First-principles data

crystal; symmetry; system; theory; result
FePt2Ni; No. 123; -; r2SCAN+SOC; "near-Fermi-level density of states (DOS, window half-width ≈ 0.2 eV) 0.606 states/eV per atom; maximum site-projected spin moment 3.432 μ_B; max. abs. orbital moment on a single atom 0.070 μ_B"
Sr2Zn4GeSi3; P-4m2; -; OFR2; near-Fermi-level density of states (DOS, window half-width ≈ 0.2 eV) 0.194 states/eV per atom
Fe2Pt3Ni2; No. 8; -3% isotropic strain within the (010) plane; DFT (r2SCAN); "near-Fermi-level density of states (DOS, window half-width ≈ 0.2 eV) 0.780 states/eV per atom; DOS spin polarization near EF -57.47 %; maximum site-projected spin moment 3.142 μ_B"
BaMgAgGa; No. 160; +3.6% [0001] uniaxial strain, lateral dimensions fixed; hybrid DFT (HSE06); "near-Fermi-level density of states (DOS, window half-width ≈ 0.2 eV) 0.505 states/eV per atom; Fermi velocity averaged over the Fermi surface 4.446 10⁵ m/s"
MgPd4Ag4; No. 139; -; DFT-PBEsol; near-Fermi-level density of states (DOS, window half-width ≈ 0.2 eV) 0.351 states/eV per atom
Ti4CoPt; P4/mmm; -; r2SCAN+SOC; "near-Fermi-level density of states (DOS, window half-width ≈ 0.2 eV) 0.592 states/eV per atom; maximum site-projected spin moment 1.276 μ_B; max. abs. orbital moment on a single atom 0.038 μ_B"
Ti3Mo4; No. 139; +1.6% isotropic strain within the (001) plane; DFT (r2SCAN); "near-Fermi-level density of states (DOS, window half-width ≈ 0.2 eV) 1.033 states/eV per atom; elastic strain energy 8.932 meV per atom; avg. in-plane stress (+ = tension) 5.459 GPa"
Ti6In2O; No. 164; P-3m1 symmetry prior to optimization; DFT-PBEsol; near-Fermi-level density of states (DOS, window half-width ≈ 0.2 eV) 1.112 states/eV per atom
Ti6CoPt; No. 139; -; HSE03; near-Fermi-level density of states (DOS, window half-width ≈ 0.2 eV) 0.916 states/eV per atom
Hg3SnSe3Te; No. 38; -; DFT (LDA); near-Fermi-level density of states (DOS, window half-width ≈ 0.2 eV) 0.304 states/eV per atom
Fe2S3; C2/m; -; DFT (r2SCAN); "near-Fermi-level density of states (DOS, window half-width ≈ 0.2 eV) 0.597 states/eV per atom; DOS spin polarization near EF -66.28 %; maximum site-projected spin moment 3.290 μ_B"
Rb2KHg3Bi2; R-3m; -; SCAN; near-Fermi-level density of states (DOS, window half-width ≈ 0.2 eV) 0.685 states/eV per atom
Mo3CrAl2C2; P3m1; +6.75% shear strain between [1-100] and [11-20]; DFT-PBEsol; "near-Fermi-level density of states (DOS, window half-width ≈ 0.2 eV) 0.695 states/eV per atom; elastic strain energy 23.09 meV per atom; shear stress component 8.402 GPa"
TaSiGe; No. 151; -2.4% [0001] uniaxial strain, lateral dimensions fixed; MS-PBEl; near-Fermi-level density of states (DOS, window half-width ≈ 0.2 eV) 0.327 states/eV per atom
Co3Ni; No. 166; +1.5% isotropic strain within the (0001) plane; OFR2; "near-Fermi-level density of states (DOS, window half-width ≈ 0.2 eV) 1.069 states/eV per atom; Fermi velocity averaged over the Fermi surface 3.040 10⁵ m/s; DOS spin polarization near EF -72.44 %; maximum site-projected spin moment 1.714 μ_B"
InSnSb; No. 216; -; sX-LDA; "near-Fermi-level density of states (DOS, window half-width ≈ 0.2 eV) 0.628 states/eV per atom; Fermi velocity averaged over the Fermi surface 9.841 10⁵ m/s"